Calculated properties

Compound	Symmetry	System	Method	Remark	EA [eV]	experiment
bismuth bromide (BiBr<sub>3</sub>)	-	ultrathin sheet	r2SCAN	-	4.14	-
Ti2O3	R-3c	(0001) surface, 6.9 Å film	r2SCAN	-	3.34	-
rock-salt BaO	-	(110) facet, t<sub>film</sub> = 11.7 Å	PBE	-	1.13	BaO (Fm-3m): electron affinity 0.6 eV (approximate, oxide cathode, photoemission and absorption thresholds)
Ga<sub>4</sub>Se<sub>3</sub>S	-	ultrathin sheet	PBEsol	-	3.82	-
Al<sub>2</sub>InBP<sub>4</sub>	P3m1	(11-20) facet, t<sub>film</sub> = 7.5 Å	r2SCAN	-	3.86	-
aluminum nitride (AlN)	-	(11-20) facet, t<sub>film</sub> = 4.7 Å	PBEsol	-	3.39	AlN (wurtzite, P63mc): electron affinity 1.9 eV (298 K)
B3 MgO	-	(110) facet, t<sub>film</sub> = 6.5 Å	AM05	-	2.36	MgO (Fm-3m): electron affinity 1 eV
ZnGeCl<sub>6</sub>	C2	ultrathin sheet, 2 layers thick	PBEsol+D3	-	4.93	-
Al2Si2O7	C2/c	(001) surface, 13.2 Å film	HSE06@PBE	-	1.63	-
cadmium lead oxide (CdPbO<sub>2</sub>)	P4mm	ultrathin sheet, 2 layers thick	LDA	doubtful	2.54	-
PbCdSeTe	R3m	(11-20) surface, 6.4 Å film	r2SCAN	-	3.18	-
rutile-type SiO<sub>2</sub>	-	(001) facet, t<sub>film</sub> = 16.2 Å	PBE+D3(BJ)	-	4.25	SiO2 (amorphous): electron affinity 0.9 eV (298 K)